{"compound": "As2 O6 Pb1", "space_group": "#162", "system": "(10-12)-oriented surface", "method": "r2SCAN meta-GGA", "γ_surf [J m-2]": 0.58}
{"compound": "Ba4 O4 Sr1", "space_group": "#107", "system": "(114)-oriented surface", "method": "r2SCAN meta-GGA", "γ_surf [J m-2]": 0.30}
{"compound": "Al1 O4 Ta1", "space_group": "#13", "system": "(011)-oriented surface", "method": "r2SCAN meta-GGA", "γ_surf [J m-2]": 1.29}
{"compound": "As4 Ni1 Se8 Tl2", "space_group": "#2", "system": "(011)-oriented surface, spin-restricted", "method": "r2SCAN+rVV10", "γ_surf [J m-2]": 0.19}
{"compound": "Co1 Ni8", "space_group": "#139", "system": "(110)-oriented surface", "method": "r2SCAN meta-GGA", "γ_surf [J m-2]": 2.56}
{"compound": "ordered SnAs1.5P0.5", "space_group": "#44", "system": "(100)-oriented surface", "method": "r2SCAN meta-GGA", "γ_surf [J m-2]": 0.73}
{"compound": "Ge7Te8", "space_group": "Fm-3m", "system": "(210) surface", "method": "r2SCAN meta-GGA", "γ_surf [J m-2]": 0.21}
{"compound": "Fe1 Mg4 Rh5", "space_group": "#123", "system": "(111)-oriented surface", "method": "r2SCAN meta-GGA", "γ_surf [J m-2]": 1.94}
{"compound": "Al1 Hg2 Rb1 Te4", "space_group": "#152", "system": "(0001)-oriented surface", "method": "r2SCAN meta-GGA", "γ_surf [J m-2]": 0.16}
{"compound": "N2 O1 Sn1 Zn2", "space_group": "#119", "system": "(100)-oriented surface", "method": "r2SCAN meta-GGA", "γ_surf [J m-2]": 1.63}
{"compound": "NaTlGa2Te3", "space_group": "C2/m", "system": "(10-1) surface", "method": "r2SCAN+rVV10", "γ_surf [J m-2]": 0.33}
{"compound": "La1 Sc2 Te4", "space_group": "#63", "system": "(130)-oriented surface", "method": "r2SCAN+rVV10", "γ_surf [J m-2]": 0.58}
{"compound": "Ca3Ta2O8", "space_group": "I41/a", "system": "(100) surface", "method": "r2SCAN meta-GGA", "γ_surf [J m-2]": 0.92}
{"compound": "Bi1 Ni2 Te3", "space_group": "#164", "system": "(10-12)-oriented surface, spin-restricted", "method": "r2SCAN+rVV10", "γ_surf [J m-2]": 0.50}
{"compound": "As1 Ge2 P3 Zn2", "space_group": "#5", "system": "(11-1)-oriented surface", "method": "r2SCAN meta-GGA", "γ_surf [J m-2]": 0.83}
{"compound": "Sr2AgSb", "space_group": "Fm-3m", "system": "(321) surface", "method": "r2SCAN+rVV10", "γ_surf [J m-2]": 0.70}
{"compound": "Al1 Ga1 Ge2 Tc2", "space_group": "#99", "system": "(102)-oriented surface", "method": "r2SCAN meta-GGA", "remark": "may be polar", "γ_surf [J m-2]": 2.07}
{"compound": "As1 Sb3 Sn2 Zn2", "space_group": "#5", "system": "(001)-oriented surface", "method": "r2SCAN+rVV10", "remark": "may be polar", "γ_surf [J m-2]": 0.71}
{"compound": "BaLaAlGeO6", "space_group": "F-43m", "system": "(210) surface", "method": "r2SCAN meta-GGA", "γ_surf [J m-2]": 1.39}
{"compound": "Ca1 In4 Te3", "space_group": "#140", "system": "(001)-oriented surface", "method": "r2SCAN meta-GGA", "γ_surf [J m-2]": 0.24}
{"compound": "Mg4HgCd2ZnSb16", "space_group": "I222", "system": "(010) surface", "method": "r2SCAN+rVV10", "remark": "may be polar", "γ_surf [J m-2]": 0.61}
{"compound": "Fe1 Ru1 Si4", "space_group": "#64", "system": "(110)-oriented surface, spin-restricted", "method": "r2SCAN meta-GGA", "γ_surf [J m-2]": 1.73}
{"compound": "Cr2 O5 Si1", "space_group": "#141", "system": "(112)-oriented surface", "method": "r2SCAN meta-GGA", "γ_surf [J m-2]": 1.91}
{"compound": "Cd1 Ga2 P4 Sn1", "space_group": "#111", "system": "(001)-oriented surface", "method": "r2SCAN meta-GGA", "γ_surf [J m-2]": 0.94}